Computed values

1. amorphous InGaO_x (In/Ga = 3/1), nearest metal to an H on metal at an O vacancy holding one H (charge +1): HSE06 ΔSCF on r2SCAN geometries (remark: not checked against measurements; a learned potential made the glass; some sites include a lasting rearrangement of the glass) In 3d ΔBE spread (1σ over the 5 selected sites that are In) 0.11 eV